Simulation summary

According to r2SCAN meta-GGA, TiHfSc₄N₆ in C2, No. 5 has an enthalpy of formation of -2.13 eV/atom.
According to strained cells' levels (r2SCAN, without spin-orbit coupling), NaTl6In7S14 in R-3 (temperature: 600, bands: hse06, carriers: electrons, doping: 19) has a deformation potential Ξ of the conduction band of 2.1 eV.
According to DFT (PBEsol), Y₅GeS₄ in I4/m, No. 87 has a bulk modulus B of 94 GPa.
At the r2SCAN meta-GGA level, HfTaIr2SnBi in P-4m2 shows a magnetization M of 0.00 μB per atom.
At the r2SCAN+rVV10 level, Ir₃Rh₂AgSb₄Te₂Se₆ in P3, No. 143 shows a shear modulus of 65 GPa and a Young's modulus of 166 GPa.
At the r2SCAN meta-GGA level, the (11-21) surface of TaMoAs2 in P-6m2 shows a WF of 4.46 eV.
According to r2SCAN, for the best-conducting or the mean polarisation, NbSc₅N₆ in C2/m, No. 12 has a lowest plasmon excitation energy (polarization-averaged or polarized along the best-conducting direction) of 1.84 eV.
According to r2SCAN+rVV10, AlLiGe₆(1-11) surface in P-1, No. 2 (remark: may be polar) has a surface energy γ of 1.15 J/m².
According to r2SCAN meta-GGA, SiOS in I4₁/a, No. 88 has a shear modulus of 16 GPa and a Young's modulus of 37 GPa.
At the r2SCAN meta-GGA level, GaYC₃ in P6/mmm, No. 191 shows a calculated bandgap energy of 0.00 eV.
At the r2SCAN+rVV10 level, Al2GeSe4 in C2 shows a shear modulus of 14 GPa and a Young's modulus of 38 GPa.
At the r2SCANh level, In₄ZnMgGe₂N₈ in Pm, No. 6 shows a calculated band gap including spin-orbit coupling of 1.85 eV and an energy above the convex hull of competing phases of 18 meV per atom.